Computed values

HSE06 run on Ag2MgCr2O8 [Amm2] finished: calculated band gap = 2.44 eV
r2SCAN run on EuInPt [Pnma, No. 62] finished: calculated band gap = 0.00 eV
r2SCAN run on Fr2H6LiMn [P-3m1, No. 164] finished: calculated band gap = 0.87 eV
HSE06 run on Ag2HgS2SnTe2 [C2, No. 5] finished: calculated band gap = 0.65 eV
HSE06 run on Cs2Sc2TeSe3 [P3m1] finished: calculated band gap = 1.36 eV
HSE06 run on Al2BiSe4 [P4/nnc, No. 126] finished: calculated band gap = 3.02 eV
r²SCAN+rVV10 run on TcH2Br6 [C2/c] finished: calculated band gap = 1.55 eV
HSE06 run on Rb2YScTe4 [P2/m] finished: calculated band gap = 1.76 eV
HSE06 run on O3PbSi [P2/c, No. 13] finished: calculated band gap = 4.23 eV
HSE06 run on AsBiCa3 [Pmmn, No. 59] finished: calculated band gap = 1.17 eV
HSE06 run on Cl3La3O7Si2 [P21, No. 4] finished: calculated band gap = 6.49 eV
HSE06 run on Gd5AgS8 [I-4] finished: calculated band gap = 2.37 eV
HSE06 run on C17H16F2O2 [P-1, No. 2] finished: calculated band gap = 4.49 eV
r2SCAN run on Sr3Ag2In3 [Cmcm] finished: calculated band gap = 0.00 eV
r2SCAN run on La6RuAu2 [P21/c] finished: calculated band gap = 0.00 eV
HSE06 run on LiSbYb [Pnma, No. 62] finished: calculated band gap = 0.50 eV